DFT results

Compound; Symmetry; System; Method; Remark; Electronic density of states near the Fermi level (within about 0.4 eV) [states/eV per atom]
W3ReSe8; Pmm2; -; GFN1-xTB (tight binding); doubtful: it relaxed to a cell whose proportions differ from the given one's by over 8%; 0.232
Ba3Pt7Sn2; No. 12; C_i^{×}, supercell of 36 atoms; PBEsol; -; 0.394